Simulation summary

hexagonal ordered Rb0.5Na0.5NO3 [P-6m2]; r²SCAN; calculated band gap: 3.00 eV
YBiWO6 [C2/m]; HSE; calculated band gap: 2.87 eV [experiment: YBiWO6 (phase not stated): band gap 2.71 eV]
rhombohedral LiScSe2 [R-3m]; DD-r2SCANH with spin-orbit coupling; calculated band gap: 2.14 eV
tetragonal ordered Rb0.5Li0.5O2 [I-42d]; r²SCAN; calculated band gap: 0.60 eV
orthorhombic ZnMnO2 [Pna21]; r2SCAN+U; calculated band gap: 1.21 eV
rhombohedral K3Cu3AlF12 [R-3m]; r2SCAN+rVV10; calculated band gap: 0.71 eV
rhombohedral KScTe2 [R-3m]; HSE; calculated band gap: 1.61 eV
Np2F9 [P422]; r²SCAN; calculated band gap: 0.46 eV
WMo3O8 [P1]; HSE; calculated band gap: 0.00 eV
monoclinic Be2B2O5 [P21]; DD-r2SCANH; calculated band gap: 12.24 eV
monoclinic BaPtO3 (barium platinate) [C2/m]; HSE; calculated band gap: 3.53 eV
triclinic Ca2(SO3)(SO4) [P-1]; r2SCANh; calculated band gap: 6.51 eV